Simulation summary

* CrNaF₆ (space group Pnma, No. 62): r2SCAN+U+rVV10 shear modulus of elasticity 14 GPa, Young modulus 36 GPa
* ordered BeTe₀.₅Se₀.₅ (space group I4̄2d, No. 122): DFT (r2SCAN) shear modulus of elasticity 49 GPa, Young modulus 119 GPa
* Cu₅Sc₃ (space group P4/mmm, No. 123): DFT (PBEsol) shear modulus of elasticity 43 GPa, Young modulus 114 GPa
* Sn₄InPt₄Cs (space group P6̄m2, No. 187): r2SCAN+rVV10 shear modulus of elasticity 16 GPa, Young modulus 44 GPa
* AlGe₁₄As (space group R3m, No. 160): DFT (r2SCAN) shear modulus of elasticity 51 GPa, Young modulus 123 GPa
* AlRe₂Mo (space group Fm3̄m, No. 225): DFT (r2SCAN) shear modulus of elasticity 114 GPa, Young modulus 302 GPa
* GaBe₂GeSiN₅ (space group C222, No. 21): DFT (r2SCAN) shear modulus of elasticity 154 GPa, Young modulus 374 GPa
* VTiMgO₄ (space group P4₁22, No. 91): DFT (r2SCAN) shear modulus of elasticity 63 GPa, Young modulus 167 GPa
* MoMgN₂ (space group P6̄m2, No. 187): DFT (r2SCAN) shear modulus of elasticity 193 GPa, Young modulus 465 GPa
* Hf₅Y₆N₉ (space group R3̄m, No. 166): DFT (r2SCAN) shear modulus of elasticity 131 GPa, Young modulus 318 GPa
* HfBaN₂ (space group P4/nmm, No. 129): DFT (r2SCAN) shear modulus of elasticity 44.9 GPa, Young modulus 119 GPa
* MoIrPt₁₄S₁₆ (space group Cm, No. 8): DFT (r2SCAN) shear modulus of elasticity 52 GPa, Young modulus 140 GPa
* Sr3HfO5 (space group P4/mbm): r2SCAN+rVV10 shear modulus of elasticity 66 GPa, Young modulus 166 GPa
* Bi₄NiMn₄ (space group P1̄, No. 2): DFT (r2SCAN) shear modulus of elasticity 12 GPa, Young modulus 33 GPa
* CdBaSiTe₄ (space group Ama2, No. 40): r2SCAN+rVV10 shear modulus of elasticity 14 GPa, Young modulus 35 GPa
* Ir₃ThRbGe₃ (space group P4/nmm, No. 129): r2SCAN+rVV10 shear modulus of elasticity 21 GPa, Young modulus 52 GPa